compound	case	method	remark	result
amorphous Ga-Zn oxide (Ga:Zn = 2:1)	Ga atom (bonded to 4 O; 3.57 Å from the defect) at an O vacancy holding one H (charge -1; as H on metal; the missing O was bonded to 3 Ga; nearest metals Ga at 1.5 Å, Ga at 1.7 Å, Ga at 2.1 Å, Zn at 3.6 Å and Ga at 3.6 Å)	LAK on r2SCAN geometries	such values missed their lab check; a learned potential made the glass; metals trap two of the electrons	⁷¹Ga QCC (C_Q) -17.9 MHz
amorphous 2:3:1 indium-gallium-zinc oxide	Ga atom (bonded to 5 O at 1.84 to 2.29 Å) (the lower in coupling of 2 such), defect-free quenched configuration #7	LAK on r2SCAN geometries	such values missed their lab check; a learned potential made the glass	⁷¹Ga QCC (C_Q) -27.0 MHz
non-crystalline Ga-Zn oxide of metal composition Ga:Zn = 5:1	Ga atom (bonded to 5 O at 1.89 to 2.00 Å), defect-free quenched configuration #6	r2SCAN with semicore states	such values missed their lab check; a learned potential made the glass	⁷¹Ga QCC (C_Q) 13.4 MHz
non-crystalline Ga-Zn oxide of metal composition Ga:Zn = 1:1	Ga atom (with a share of the trapped electrons; neighbours O at 1.88 and 1.92 Å; H at 1.65 Å; nearest metal Ga at 2.52 Å; 1.15 Å from the defect) at an O vacancy holding one H (charge -1; as H on metal; the missing O was bonded to 2 Ga and 1 Zn; nearest metals Ga at 1.2 Å, Ga at 1.7 Å, Zn at 2.7 Å, Ga at 3.5 Å and Zn at 3.6 Å)	LAK on r2SCAN geometries	such values missed their lab check; a learned potential made the glass; metals trap two of the electrons	⁷¹Ga QCC (C_Q) -22.4 MHz; quadrupole asymmetry parameter η 0.52
amorphous 1:3:6 indium-gallium-zinc oxide	Ga atom (bonded to 4 O; 3.08 Å from the defect) at an O vacancy with one H 2.3 Å away (charge -1; as H on metal; the missing O was bonded to 1 Ga and 3 Zn; the metals nearest to the vacant site are Ga at 1.5 Å, Zn at 1.7 Å, Zn at 1.7 Å, Zn at 2.6 Å and In at 3.4 Å)	LAK on r2SCAN geometries	such values missed their lab check; a learned potential made the glass; metals trap two of the electrons, and in HSE06 such forms are almost never as stable as charge +1	⁷¹Ga QCC (C_Q) -16.2 MHz
amorphous 1:4:1 indium-gallium-zinc oxide	Ga atom (bonded to 4 O; to 5 O without the defect; 2.58 Å from the defect) at an O vacancy (charge 0; the missing O was bonded to 3 Ga; nearest metals Ga at 1.5 Å, Ga at 1.6 Å, Ga at 2.6 Å, Ga at 3.5 Å and Zn at 3.5 Å)	HSE06 on r2SCAN geometries	such values missed their lab check; a learned potential made the glass	⁷¹Ga QCC (C_Q) 40.6 MHz
non-crystalline Ga-Zn oxide of metal composition Ga:Zn = 1:5	Ga atom (bonded to 4 O; 3.88 Å from the defect) at an O vacancy holding one H (charge -1; as H on metal; the missing O was bonded to 4 Zn; nearest metals Zn at 1.6 Å, Zn at 1.7 Å, Zn at 1.7 Å, Zn at 2.2 Å and Zn at 3.5 Å)	DFT (r2SCAN)	such values missed their lab check; a learned potential made the glass; metals trap two of the electrons, and in HSE06 such forms are almost never as stable as charge +1	⁷¹Ga QCC (C_Q) 28.6 MHz; quadrupole asymmetry parameter η 0.68
Ga2O3 in the amorphous state	Ga atom (bonded to 5 O; 3.83 Å from the defect) at an O vacancy (charge +2; the missing O was bonded to 3 Ga; nearest metals Ga at 1.7 Å, Ga at 2.0 Å, Ga at 2.8 Å, Ga at 3.3 Å and Ga at 3.3 Å)	DFT (r2SCAN)	such values missed their lab check; a learned potential made the glass; includes a lasting rearrangement of the glass; the sign means little, as η is near 1	⁷¹Ga QCC (C_Q) -16.6 MHz; quadrupole asymmetry parameter η 0.90
amorphous 1:1:4 indium-gallium-zinc oxide	Ga atom (with a share of the trapped electrons; neighbours O at 1.91, 1.93 and 1.95 Å; nearest metal Zn at 2.52 Å; 2.56 Å from the defect) at interstitial H (charge -1; as a hydroxyl; nearest metals Zn at 2.4 Å, Ga at 2.6 Å, Zn at 2.6 Å, Ga at 2.7 Å and Zn at 2.8 Å)	LAK on r2SCAN geometries	such values missed their lab check; a learned potential made the glass; the structure isn't a minimum in HSE06; it may ionize in a larger cell; metals trap two of the electrons, and in HSE06 such forms are almost never as stable as charge +1; includes a lasting rearrangement of the glass	⁷¹Ga QCC (C_Q) -28.0 MHz; quadrupole asymmetry parameter η 0.44
amorphous 5:1:3 indium-gallium-zinc oxide	Ga atom (bonded to 4 O; to 6 O without the defect; 3.17 Å from the defect) at interstitial H (charge -1; as H on metal; nearest metals Zn at 1.7 Å, Zn at 1.9 Å, In at 2.3 Å, Ga at 2.4 Å and Zn at 3.1 Å)	HSE06 on r2SCAN geometries	such values missed their lab check; a learned potential made the glass; usually not the lowest form at this charge	⁷¹Ga QCC (C_Q) 28.2 MHz
amorphous 3:1:2 indium-gallium-zinc oxide	Ga atom (bonded to 4 O; 3.81 Å from the defect) at interstitial H (charge +1; as a hydroxyl; nearest metals Zn at 2.3 Å, Zn at 2.5 Å, Zn at 2.8 Å, Ga at 3.1 Å and Zn at 3.1 Å)	LAK on r2SCAN geometries	such values missed their lab check; a learned potential made the glass	⁷¹Ga QCC (C_Q) 10.8 MHz
amorphous 3:2:1 indium-gallium-zinc oxide	Ga atom (with a share of the trapped electrons; neighbours O at 1.89, 1.90 and 1.90 Å; nearest metal Zn at 2.65 Å; 2.68 Å from the defect) at interstitial H (charge -1; as a hydroxyl; nearest metals In at 2.6 Å, In at 2.6 Å, Ga at 2.7 Å, In at 2.7 Å and Ga at 3.0 Å)	HSE06 on r2SCAN geometries	such values missed their lab check; a learned potential made the glass; it may ionize in a larger cell; metals trap two of the electrons, and in HSE06 such forms are almost never as stable as charge +1	⁷¹Ga QCC (C_Q) -9.5 MHz; quadrupole asymmetry parameter η 0.19
non-crystalline In-Ga oxide of metal composition In:Ga = 1:5	Ga atom (bonded to 4 O; 3.30 Å from the defect) at interstitial H (charge -1; as H on metal; nearest metals Ga at 1.6 Å, Ga at 2.3 Å, Ga at 2.4 Å, Ga at 2.9 Å and In at 3.2 Å)	LAK on r2SCAN geometries	such values missed their lab check; a learned potential made the glass; usually not the lowest form at this charge	⁷¹Ga QCC (C_Q) 15.5 MHz
non-crystalline In-Ga oxide of metal composition In:Ga = 1:1	Ga atom (bonded to 5 O; 3.82 Å from the defect) at an O vacancy holding one H (charge -1; as H on metal; the missing O was bonded to 1 In and 2 Ga; nearest metals Ga at 1.6 Å, Ga at 1.6 Å, In at 2.3 Å, In at 3.4 Å and Ga at 3.6 Å)	DFT (r2SCAN)	such values missed their lab check; a learned potential made the glass; metals trap two of the electrons, and in HSE06 such forms are almost never as stable as charge +1	⁷¹Ga QCC (C_Q) 13.8 MHz; quadrupole asymmetry parameter η 0.42
amorphous In-Ga-Zn oxide (In:Ga:Zn = 1:3:2)	Ga atom (bonded to 5 O; to 4 O without the defect; 3.54 Å from the defect) at interstitial H (charge -1; as H on metal; nearest metals Ga at 1.6 Å, Zn at 2.3 Å, Zn at 2.4 Å, Ga at 2.7 Å and Zn at 3.1 Å)	LAK on r2SCAN geometries	such values missed their lab check; a learned potential made the glass; usually not the lowest form at this charge	⁷¹Ga QCC (C_Q) -12.7 MHz
amorphous In-Ga oxide (In:Ga = 1:2)	Ga atom (neighbours O at 1.91, 1.93, 1.94, 2.03, 2.09 and 2.20 Å; nearest metal Ga at 2.78 Å; 3.76 Å from the defect) at an O vacancy (charge +2; the missing O was bonded to 3 Ga; nearest metals Ga at 1.9 Å, Ga at 2.2 Å, Ga at 2.6 Å, In at 2.8 Å and Ga at 3.1 Å)	HSE06 on r2SCAN geometries	such values missed their lab check; a learned potential made the glass; includes a lasting rearrangement of the glass	⁷¹Ga QCC (C_Q) -19.1 MHz; quadrupole asymmetry parameter η 0.63
amorphous 1:2:1 indium-gallium-zinc oxide	Ga atom (neighbours O at 1.95, 1.95, 1.97 and 2.11 Å; H at 1.58 Å; nearest metal Zn at 2.87 Å; 1.58 Å from the defect) at an O vacancy holding two H (charge 0; as two H on metals; the missing O was bonded to 1 In, 1 Ga and 1 Zn; nearest metals Zn at 1.8 Å, Ga at 2.1 Å, In at 2.6 Å, Ga at 3.1 Å and Ga at 3.2 Å)	HSE06 on r2SCAN geometries	such values missed their lab check; a learned potential made the glass; the sign means little, as η is near 1	⁷¹Ga QCC (C_Q) 11.7 MHz; quadrupole asymmetry parameter η 0.95
non-crystalline Ga-Zn oxide of metal composition Ga:Zn = 1:2	Ga atom (bonded to 4 O; 3.12 Å from the defect) at an O vacancy (charge +2; the missing O was bonded to 1 Ga and 3 Zn; nearest metals Zn at 2.1 Å, Ga at 2.3 Å, Zn at 2.5 Å, Zn at 2.7 Å and Zn at 2.9 Å)	HSE06 on r2SCAN geometries	such values missed their lab check; a learned potential made the glass; includes a lasting rearrangement of the glass	⁷¹Ga QCC (C_Q) 15.8 MHz
amorphous In-Ga-Zn oxide (In:Ga:Zn = 1:1:2)	Ga atom (bonded to 4 O; 3.84 Å from the defect) at interstitial H (charge -1; as a hydroxyl; nearest metals Zn at 2.5 Å, Zn at 2.6 Å, Ga at 2.7 Å, In at 2.9 Å and Zn at 3.0 Å)	HSE06 on r2SCAN geometries	such values missed their lab check; a learned potential made the glass; metals trap two of the electrons, and in HSE06 such forms are almost never as stable as charge +1; includes a lasting rearrangement of the glass	⁷¹Ga QCC (C_Q) 11.4 MHz
non-crystalline In-Ga oxide of metal composition In:Ga = 2:1	Ga atom (neighbours O at 1.83, 1.85 and 1.90 Å; H at 1.58 Å; nearest metal Ga at 3.01 Å; 1.58 Å from the defect) at an O vacancy holding two H (charge 0; as two H on metals; the missing O was bonded to 2 In and 2 Ga; nearest metals Ga at 2.0 Å, Ga at 2.0 Å, In at 2.6 Å, In at 2.6 Å and Ga at 3.5 Å)	HSE06 on r2SCAN geometries	such values missed their lab check; a learned potential made the glass	⁷¹Ga QCC (C_Q) 12.0 MHz; quadrupole asymmetry parameter η 0.76